Calculated properties

Crystal, Space group, Case, Theory, Result
ZrIr2In, I4/mmm, "(100) surface, 4.3 Å film", DFT (r2SCAN), avg. NN distance rNN 2.588 Å; film thickness (nucleus to nucleus) 3.026 Å; shortest interatomic distance d_min 2.526 Å
Sn5SSe4, I4/mmm, "(100) surface, 8.4 Å film", DFT (r2SCAN), avg. NN distance rNN 2.733 Å; film thickness (nucleus to nucleus) 8.464 Å; shortest interatomic distance d_min 2.634 Å
VMoN₂ (112̄0) surface, #187, film thickness 7.0 Å, DFT (r2SCAN), avg. NN distance rNN 2.025 Å; film thickness (nucleus to nucleus) 5.440 Å; shortest interatomic distance d_min 1.926 Å
CaScZnGa (110) surface, #216, film thickness 12.2 Å, DFT (r2SCAN), avg. NN distance rNN 2.902 Å; film thickness (nucleus to nucleus) 10.67 Å; shortest interatomic distance d_min 2.795 Å
Zr₃Ag₅ (110) surface, #123, film thickness 7.1 Å, DFT (r2SCAN), avg. NN distance rNN 2.870 Å; film thickness (nucleus to nucleus) 4.764 Å; shortest interatomic distance d_min 2.822 Å
Rb₂AuCuTe₂, -, "(100) surface slab, thickness ≈ 8 Å, indices referred to the ordered cell, Tl substituted for the outermost Rb", DFT (PBEsol), avg. NN distance rNN 2.738 Å; geometric thickness (center to center of the outermost atoms) 4.298 Å; nearest-neighbor distance between a substituted site and the rest of the film 3.248 Å
Mo₂C (112̄0) surface, #166, film thickness 8.9 Å, DFT (r2SCAN), avg. NN distance rNN 2.060 Å; film thickness (nucleus to nucleus) 7.444 Å; shortest interatomic distance d_min 1.985 Å
IrCu₈ (100) surface, #139, film thickness 7.6 Å, DFT (r2SCAN), avg. NN distance rNN 2.476 Å; film thickness (nucleus to nucleus) 6.189 Å; shortest interatomic distance d_min 2.413 Å